compound & symmetry & case & functional & remark & result \\
\hline
cubic NbC(100)/monoclinic B$_4$C(010) & - & - & r2SCAN+rVV10 & - & interface dipole -1.46 eV \\
Al8 Cr4 Er1 & I4/mmm, tetragonal & - & r²SCAN & - & Neel temperature without 4f moments 1700 K; fastest magnon speed 130 km/s \\
cubic PbSe(111) on an orthorhombic Li$_2$PdO$_2$(001) substrate & - & - & r2SCAN+rVV10 with HSE06 band edges & this method missed its lab check & conduction offset (film less substrate) -1.67 eV \\
Co3GaGe2 & P6/mmm & - & r2SCAN + SOC & - & orbital moments (spins along b, Ga) -0.005 μB \\
Au1 In1 Sn1 & P4$_2$/mmc, tetragonal & 197Au Mössbauer effect & r²SCAN & - & quadrupole splitting (Au) 0.14 mm/s; field gradient Vzz (Au) 1.34 ×10²¹ V/m²; field gradient's asymmetry (Au) 0.01 \\
Y6ZrO12 & R-3 & - & r²SCAN & - & electrons per atom (filled shells, Y 4d) 1.2; band centre from the valence band top (filled shells, Y 4d) -2.24 eV; electrons per atom (filled shells, Zr 4d) 1.7; band centre from the valence band top (filled shells, Zr 4d) -2.66 eV; electrons per atom (filled shells, O 2p) 4.9; band centre from the valence band top (filled shells, O 2p) -1.66 eV \\
Fe9 La1 V2 & R-3m, rhombohedral & - & r2SCAN + SOC & - & magnetic anisotropy constant -0.70 MJ/m³; magnetic anisotropy energy -0.067 meV per magnetic atom \\
Ir2 Pt1 & Immm, orthorhombic & - & r²SCAN & - & field gradient Vzz (Ir) -2.60 ×10²¹ V/m²; field gradient's asymmetry (Ir) 0.03; quadrupole coupling size (Ir) 51.3 MHz; highest NQR line (Ir) 25.6 MHz; field gradient Vzz (Pt) 1.75 ×10²¹ V/m²; field gradient's asymmetry (Pt) 0.08 \\